According to PET-OMat-S (machine-learned potential), a (110)-oriented surface of ZnCu2Au (Pmmm) (4.4 Å film) has an E_surf of 0.93 J m-2.
At the PBEsol level, a (001)-oriented surface of MoV11 (Immm) (19.0 Å film) shows an E_surf of 2.80 J m-2.
At the SevenNet-l3i5 (machine-learned potential) level, a (010)-oriented surface of Bi2FeF8 (C2/m) (3.7 Å film) shows an E_surf of 0.32 J m-2.
At the PBEsol level, a (10-10)-oriented surface of Ga4Ag2PdBa (R-3m) (3.8 Å film) shows an E_surf of 0.93 J m-2.
At the PET-OMat-S (machine-learned potential) level, a (100)-oriented surface of Ga2InAuLa (Imm2) (4.3 Å film) shows an E_surf of 0.78 J m-2.
At the PBEsol level, a (11-20)-oriented surface of delafossite CuScO2 (R-3m) (8.0 Å film) shows an E_surf of 1.13 J m-2.
According to LDA, a (100)-oriented surface of AgCuS (copper silver sulfide) (Pnma) (15.9 Å film) (remark: doubtful: it includes the strain energy of another functional's geometry) has an E_surf of 0.76 J m-2.
At the PBEsol level, a (001)-oriented surface of AgSr8 (I4/mmm) (6.6 Å film) shows an E_surf of 0.40 J m-2.
At the MEAM (force field) level, a (100)-oriented surface of Ni6Fe5Mn (C2/m) (12.2 Å film) shows an E_surf of 1.94 J m-2.
According to PBEsol, a (001)-oriented surface of Al8Ga2V (P-1) (13.9 Å film) has an E_surf of 1.08 J m-2.
At the HSEsol level, a (101)-oriented surface of TiHf2Si2 (P4/mbm) (11.3 Å film) (remark: doubtful: it includes the strain energy of another functional's geometry) shows an E_surf of 2.70 J m-2.
According to HISS, a (001)-oriented surface of Ti2Ge (I4/mmm) (21.4 Å film) (remark: doubtful: it includes the strain energy of another functional's geometry) has an E_surf of 1.69 J m-2.